14H-SiC, -0.8% uniaxial strain along [1-100]; GFN1-xTB (tight binding) (remark: doubtful); average electron effective mass: 0.62 m_0; vs measured: unstrained SiC (phase not stated): electron mass 0.6 m_e (mean value)
GaS (R3m), +3.6% uniaxial strain along [0001]; r2SCAN+D3(BJ); average electron effective mass: 0.48 m_0
rhombohedral ordered MgGe₀.₅Si₀.₅O₃ (R3); PBE; average electron effective mass: 0.39 m_0
trigonal Sr₂GeMnO₆ (P3̄m1); r²SCAN (remark: not the ground state); average electron effective mass: 2.08 m_0
HgAl2Te4 (I-4), at 4 GPa; PBE; average electron effective mass: 0.26 m_0
tetragonal Cd₃F₂Br₄ (I4/mmm); LDA; average electron effective mass: 0.24 m_0
orthorhombic AlB₃P₄ (Pmm2); rev-vdW-DF2 (remark: doubtful); average electron effective mass: 0.44 m_0
orthorhombic TiSi₂O₆ (C222); PBE (remark: doubtful); average electron effective mass: 3.27 m_0
rhombohedral ordered Mg₀.₅Zn₀.₅SnO₃ (R3), +3.6% biaxial strain in the (0001) plane, other dimensions held; PBEsol; average electron effective mass: 0.20 m_0
cubic CaRh₂O₄ (Fd3̄m), +3% shear strain between [001] and [110]; PBE (remark: doubtful); average electron effective mass: 1.40 m_0
CdPbO₂, two-dimensional crystal, -2% biaxial strain in its plane; PBE+D3; average electron effective mass: 0.86 m_0
tetragonal La₃Ti₂N₃O₄ (I4̄m2), -0.5% uniaxial strain along [001]; PBE; average electron effective mass: 0.42 m_0
monoclinic ordered Sn₀.₅Si₀.₅O₂ (P2); mBJ; average electron effective mass: 0.66 m_0
monoclinic ZrPtS₄ (P2/m), +1.5% uniaxial strain along [010]; vdW-DF-C09; average electron effective mass: 0.44 m_0
rhombohedral ordered Rb₀.₅Li₀.₅TaO₃ (R32), at 5 GPa; GLLB-SC; average electron effective mass: 0.60 m_0
monoclinic ordered CuIn₀.₇₅Al₀.₂₅O₂ (C2/m); PBEsol; average electron effective mass: 0.51 m_0